Calculated properties

* Si(111), with one H on each top Si atom, then modified (added HF: 0.9 per nm²), recoil ejection of SiF from the surface, kick along the outward normal to the group SiF as a whole, which has 3 Si-Si bonds to the surface and whose Si lies 1.63 Å below the highest atom, 1.15 nm² cell at 0 K, one trajectory after a recoil of 9.024 eV: r²SCAN molecular dynamics magnetization integrated over the atomic spheres of the SiF at 8.76 fs 0.00 μ_B, magnetization integrated over the atomic spheres of the SiF at 17.76 fs 0.00 μ_B, magnetization integrated over the atomic spheres of the SiF at 29.76 fs 0.00 μ_B, magnetization integrated over the atomic spheres of the SiF at 43.26 fs 0.00 μ_B, magnetization integrated over the atomic spheres of the SiF at 62.76 fs 0.22 μ_B, magnetization integrated over the atomic spheres of the SiF at 88.26 fs 0.21 μ_B